Ni2Te3O8 [C2/c], (111) surface by r2SCAN+U => adsorption energy E_ads of H2O on a surface metal or metalloid cation -0.93 eV, adsorption energy E_ads of CO on a surface metal or metalloid cation -0.48 eV, E_ads(CO) − E_ads(H2O) on a metal or metalloid ion 0.45 eV
LiNi3O4 (001) [C2/m, no. 12], on: cation by r2SCAN+U => adsorption energy E_ads of H2O on a surface metal or metalloid cation -0.61 eV, adsorption energy E_ads of NH3 on a surface metal or metalloid cation -0.72 eV, E_ads(H2O) − E_ads(NH3) on a metal or metalloid ion 0.11 eV
Sr2MnMoO6 (010) [P2_1/c, no. 14] by DFT-r2SCAN (remark: with the H2O split) => adsorption energy E_ads of H2O on a surface metal or metalloid cation -1.72 eV, E_ads(H2O) − E_ads(NH3) on a metal or metalloid ion -0.90 eV
NiTeO4 (10-1) [P2_1/c, no. 14] by DFT-r2SCAN => adsorption energy E_ads of H2O on a surface metal or metalloid cation -1.33 eV, adsorption energy E_ads of CO on a surface metal or metalloid cation -0.66 eV, E_ads(CO) − E_ads(H2O) on a metal or metalloid ion 0.67 eV
L-LiTa3O8 (001) by DFT-r2SCAN (remark: with the H2O split) => adsorption energy E_ads of H2O on a surface metal or metalloid cation -1.94 eV, E_ads(H2O) − E_ads(NH3) on a metal or metalloid ion -0.50 eV
ZnNi9O10 (120) [P-1, no. 2] by r2SCAN+U => adsorption energy E_ads of H2O on a surface metal or metalloid cation -0.63 eV, adsorption energy E_ads of NH3 on a surface metal or metalloid cation -0.83 eV, E_ads(H2O) − E_ads(NH3) on a metal or metalloid ion 0.20 eV
MgTi5O10 (001) [P2_1, no. 4] by r2SCAN+U => adsorption energy E_ads of H2O on a surface metal or metalloid cation -0.93 eV, adsorption energy E_ads of NH3 on a surface metal or metalloid cation -1.11 eV, E_ads(H2O) − E_ads(NH3) on a metal or metalloid ion 0.17 eV
TbVO4 [I41/a], (001) surface by DFT-r2SCAN => adsorption energy E_ads of H2O on a surface metal or metalloid cation -1.07 eV, adsorption energy E_ads of NH3 on a surface metal or metalloid cation -1.02 eV, E_ads(H2O) − E_ads(NH3) on a metal or metalloid ion -0.06 eV
Na2Ni3O5 [P-1], (10-3) surface by r2SCAN+U => adsorption energy E_ads of H2O on a surface metal or metalloid cation -0.75 eV, adsorption energy E_ads of NH3 on a surface metal or metalloid cation -0.83 eV, E_ads(H2O) − E_ads(NH3) on a metal or metalloid ion 0.08 eV
Sr2V3O9 (010) [Cc, no. 9] by r2SCAN+U => adsorption energy E_ads of H2O on a surface metal or metalloid cation -1.01 eV, adsorption energy E_ads of NH3 on a surface metal or metalloid cation -0.96 eV, E_ads(H2O) − E_ads(NH3) on a metal or metalloid ion -0.05 eV
CaLaFeSbO6 [P1], (11-2) surface by r2SCAN+U (remark: with the H2O split) => adsorption energy E_ads of H2O on a surface metal or metalloid cation -2.32 eV
FeTiO3 [Cc], (010) surface by r2SCAN+U (remark: with the H2O split) => adsorption energy E_ads of H2O on a surface metal or metalloid cation -1.82 eV, E_ads(H2O) − E_ads(NH3) on a metal or metalloid ion -0.30 eV